First-principles data

At the r²SCAN level, Ni2PtCo3 (P2/m) (+2.25% uniaxial deformation along [010]) shows a net magnetic moment μ of 1.3 Bohr magnetons per atom.
According to MACE-MPA-0 (machine-learned potential), InCuSi2O6 (R3) has a VRH shear modulus G of 68.49 GPa, a Young's modulus (Voigt–Reuss–Hill average) of 180.6 GPa, an elastic stiffness constant C11 of 358.9 GPa, an elastic stiffness constant C12 of 140.4 GPa, an elastic stiffness constant C13 of 83.27 GPa and an elastic stiffness constant C33 of 220.3 GPa.
According to MACE-MPA-0 (machine-learned potential), Ga5Al2As5Sb2 (R3m) has an average volume per atom of 25 Å3/atom.
According to GGA-PBEsol, CoSr2H5 (I4mm) (remark: without LO-TO splitting) has a highest optical phonon frequency at Γ of 1715 cm-1.
At the MACE-MPA-0 (machine-learned potential) level, Mn6FeGaN2 (Fm-3m) shows an enthalpy of formation of -0.2 eV/atom.
According to MACE-MPA-0 (machine-learned potential), Si3GeSn2 (P3m1) has a bulk elastic modulus of 62 GPa.
At the HSEsol level, Al2CrZr3C2 (P3m1) (at the lattice parameters of Ta3CrAl2C2) shows an electronic density of states near the Fermi level (within about 0.2 eV) of 0.304 states/eV per atom.
At the LDA level, Mo3SnS2Te6 (P3m1) shows an electronic density of states near the Fermi level (within about 0.4 eV) of 0.267 states/eV per atom.